| formula | system | method | remark | energy referenced to the AbC AcB stacking order [meV per unit cell] | van der Waals gap (distance between facing atomic planes) [Å] |
|---|---|---|---|---|---|
| a bilayer of SnSSe (Se-Sn-S from the bottom) on SnSSe (S-Sn-Se from the bottom) in AbC CbA stacking | sites lettered from the bottom, anions in capitals | LDA | not checked against measurements | 96.31 | 3.750 |